{"formula": "FePt3Ga", "sg": "C2/c", "xc": "DFT-PBEsol", "lowest optical phonon at the zone centre (negative if imaginary) [cm⁻¹]": 53.43}
{"formula": "Cu2RhMg3", "sg": "P-3m1", "xc": "PET-OMAD-S (machine-learned potential)", "lowest optical phonon at the zone centre (negative if imaginary) [cm⁻¹]": 88.64}
{"formula": "TiHf3S4Se4", "sg": "Cm", "xc": "PET-OMAD-S+D3(BJ) (machine-learned potential)", "lowest optical phonon at the zone centre (negative if imaginary) [cm⁻¹]": 47.75}
{"formula": "GaRu4Ti5", "sg": "P4/mmm", "xc": "PET-OMat-S (machine-learned potential)", "lowest optical phonon at the zone centre (negative if imaginary) [cm⁻¹]": 70.48}
{"formula": "RhAg3Zn4", "sg": "P4/mmm", "xc": "PET-MAD-S 1.6 (machine-learned potential)", "lowest optical phonon at the zone centre (negative if imaginary) [cm⁻¹]": 59.81}
{"formula": "Zr7Sc", "sg": "Immm", "xc": "DFT-PBEsol", "lowest optical phonon at the zone centre (negative if imaginary) [cm⁻¹]": 70.66}
{"formula": "SnIn2Ti5", "sg": "I4/mmm", "xc": "SevenNet-0 (machine-learned potential)", "lowest optical phonon at the zone centre (negative if imaginary) [cm⁻¹]": 74.29}
{"formula": "FeTiSi", "sg": "Pnma", "xc": "MACE-MPA-0 (machine-learned potential)", "lowest optical phonon at the zone centre (negative if imaginary) [cm⁻¹]": 110.5}